DFT results

Crystal & Space group & Theory & Valence-band separation E$_{v1}$ − E$_{v2}$ within the VBM spin channel [eV] \\
\hline
pyrochlore Dy$_2$Tc$_2$O$_7$ & - & r2SCAN & 0.00 \\
SrCaCr(PO$_4$)$_2$ & P$\bar{1}$ & r2SCAN+U & 0.39 \\
Ba$_{12}$FeSi$_3$S$_{20}$ & Pm & r2SCAN+rVV10 & 0.03 \\
RbGd$_3$F$_{10}$ & P6$_3$mc & r2SCAN & 0.03 \\
PbWF$_5$ & C2/c & r2SCAN+U & 0.00 \\
Ra$_2$YbRuO$_6$ & Fm$\bar{3}$m & r2SCAN & 0.00 \\
Li$_8$CoN$_3$ & C2/m & r2SCAN & 0.11 \\
KPb$_2$MoF$_8$ & P2/m & r2SCAN+U & 0.00 \\
BaMnCl5 & Cc & r2SCAN+U+rVV10 & 0.00 \\
Bi$_2$CmO$_4$At & P4/mmm & r2SCAN & 0.00 \\
CsPbFe$_2$Br$_8$ & Cm & r2SCAN+U+rVV10 & 0.38 \\
Cu3V2O8 & P21/c & r2SCAN & 0.12 \\
LiCmOSe & P4/nmm & r2SCAN & 0.00 \\
Rb$_4$IO$_5$ & I4 & r2SCAN & 0.73 \\
SnV$_4$S$_8$ & F$\bar{4}$3m & r2SCAN & 0.00 \\
Sr$_2$GaRuO$_6$ & C2/m & r2SCAN & 0.28 \\